Pt(CH2CHCH2)2 adsorbed on Pt(111) by rev-vdW-DF2 -> zero-point energy change on adsorption 0 eV, net Bader charge on the adsorbate 0.24 e, work function change on adsorption (one adsorbate per 1.29 nm²) -1.14 eV, highest harmonic wavenumber of the adsorbate 3093 cm-1
AlCp adsorbed on Al-terminated NiAl(100) by rev-vdW-DF2 (remark: an adsorbate's ring lies on the surface, and has nearly left its metal) -> zero-point energy change on adsorption -0.06 eV, work function change on adsorption (one adsorbate per 1.0 nm²) -0.01 eV, highest harmonic wavenumber of the adsorbate 2950 cm-1
surface-bound CH₃F on silicon-terminated Mo₅Si₃(110) by rev-vdW-DF2 -> zero-point energy change on adsorption 0.02 eV, net Bader charge on the adsorbate -0.05 e, work function change on adsorption (one adsorbate per 1.01 nm²) -0.44 eV, highest harmonic wavenumber of the adsorbate 3042 cm-1
CHCOH on Rh(100) by rev-vdW-DF2 -> zero-point energy change on adsorption 0.07 eV, net Bader charge on the adsorbate -0.27 e, work function change on adsorption (one adsorbate per 1.16 nm²) -0.12 eV, highest harmonic wavenumber of the adsorbate 3550 cm-1
Al(EtCp)I2 adsorbed on Al-terminated Ni2Al3(10-11) by rev-vdW-DF2 (remark: an adsorbate's ring lies on the surface, and has nearly left its metal; some starts fell apart, so it may be short-lived) -> zero-point energy change on adsorption -0.09 eV, net Bader charge on the adsorbate -2.27 e, work function change on adsorption (one adsorbate per 1.93 nm²) 0.01 eV, highest harmonic wavenumber of the adsorbate 3033 cm-1
SiH3N(C(CH3)(NCH(CH3)2))(CH(CH3)2) adsorbed on Co/Si-terminated CoSi2(110) by rev-vdW-DF2 (remark: a lower, chelated state may have been missed; some starts fell apart, so it may be short-lived) -> zero-point energy change on adsorption 0.01 eV, net Bader charge on the adsorbate -0.73 e, work function change on adsorption (one adsorbate per 1.62 nm²) -1.03 eV
Al(N(CH₃)₂)3 adsorbed on Al/Ru-terminated RuAl(110) by rev-vdW-DF2 -> zero-point energy change on adsorption -0.01 eV, net Bader charge on the adsorbate 0.16 e, work function change on adsorption (one adsorbate per 1.77 nm²) -0.84 eV, highest harmonic wavenumber of the adsorbate 3109 cm-1